First-principles data

crystal & space group & case & theory & remark & energy relative to the ferromagnetically initialized configuration [meV per V atom] \\
\hline
monoclinic VIn2F6 & C2/m, #12 & without spin polarization & DFT-r2SCAN & doubtful: it includes the strain energy of another functional's geometry & 705.2 \\
trigonal Pt2VS2Se4 & P-3m1, #164 & ferromagnetic (10-10) sheets with alternating magnetization & TM & doubtful: it includes the strain energy of another functional's geometry & 36.55 \\